Computed values

According to PBEsol with the coupling to phonons, Mg2PtSi [P63/mmc] has a Sommerfeld coefficient γ of 2.71 mJ/(mol K²).
At the PBEsol with the coupling to phonons level, Zr6MoBi2 [P-62m] shows a Sommerfeld coefficient γ of 19.39 mJ/(mol K²).
According to PBEsol with the coupling to phonons, Pd2AgHg [I4/mmm] has a Sommerfeld coefficient γ of 2.58 mJ/(mol K²).
At the PBEsol with the coupling to phonons level, AgCu2AsTe4 [I-42m] shows a Sommerfeld coefficient γ of 5.38 mJ/(mol K²).
According to PBEsol with the coupling to phonons, LaCoIn5 [P4/mmm] has a Sommerfeld coefficient γ of 7.31 mJ/(mol K²).
At the PBEsol with the coupling to phonons level, Cu2ZrGa [Fm-3m] shows a Sommerfeld coefficient γ of 4.28 mJ/(mol K²).
At the PBEsol with the coupling to phonons level, RuPdBe2 [Fm-3m] shows a Sommerfeld coefficient γ of 5.80 mJ/(mol K²).
According to PBEsol with the coupling to phonons, Rh3H8 [Pm-3m] has a Sommerfeld coefficient γ of 12.62 mJ/(mol K²).
At the PBEsol with the coupling to phonons level, Na2AuPb [F-43m] shows a Sommerfeld coefficient γ of 4.64 mJ/(mol K²).
At the PBEsol with the coupling to phonons level, ThAs [Fm-3m] shows a Sommerfeld coefficient γ of 4.76 mJ/(mol K²).
According to PBEsol with the coupling to phonons, half-Heusler MgCuSn has a Sommerfeld coefficient γ of 2.98 mJ/(mol K²).
At the PBEsol with the coupling to phonons level, ScTiBe2Ge2 [P63/mmc] shows a Sommerfeld coefficient γ of 7.88 mJ/(mol K²).
At the PBEsol with the coupling to phonons level, LuPd2Sn [Fm-3m] shows a Sommerfeld coefficient γ of 6.81 mJ/(mol K²).
According to PBEsol with the coupling to phonons, ZrAl3-type Pd3In has a Sommerfeld coefficient γ of 1.72 mJ/(mol K²).
At the PBEsol with the coupling to phonons level, AcAuHg [P-6m2] shows a Sommerfeld coefficient γ of 5.55 mJ/(mol K²).
According to PBEsol with the coupling to phonons, CaPdH [P4/mmm] has a Sommerfeld coefficient γ of 2.85 mJ/(mol K²).
At the PBEsol with the coupling to phonons level, Th4C3N [Pm-3m] shows a Sommerfeld coefficient γ of 15.47 mJ/(mol K²).
According to PBEsol with the coupling to phonons, NaAu2 [Fd-3m] has a Sommerfeld coefficient γ of 2.16 mJ/(mol K²).
At the PBEsol with the coupling to phonons level, shandite-type Rh3Pb2Se2 shows a Sommerfeld coefficient γ of 10.93 mJ/(mol K²).
According to PBEsol with the coupling to phonons, Ca2Pd [Fm-3m] has a Sommerfeld coefficient γ of 2.67 mJ/(mol K²).
According to PBEsol with the coupling to phonons, CaOs2Si2 [I4/mmm] has a Sommerfeld coefficient γ of 6.95 mJ/(mol K²).
At the PBEsol with the coupling to phonons level, Tc2Pd4N [P3m1] shows a Sommerfeld coefficient γ of 24.74 mJ/(mol K²).
At the PBEsol with the coupling to phonons level, BaAg [Pm-3m] shows a Sommerfeld coefficient γ of 7.13 mJ/(mol K²).
According to PBEsol with the coupling to phonons, HfMoRe [Imma] has a Sommerfeld coefficient γ of 8.84 mJ/(mol K²).